Calculated properties

r2SCAN gives F on O's site in amorphous InGaZnO4 of low density (4.75 g/cm³) (charge -1, as a fluoride ion, with two electrons trapped near it, with F bonded to Ga at 1.84 Å, In at 2.22 Å) (remark: a learned potential made the glass; in a larger cell the conduction band may take its electrons) a wavenumber of the highest harmonic normal mode of the defect in a frozen host of 511 cm-1 and an atoms-in-molecules (AIM) charge on that fluorine atom of -0.79 e.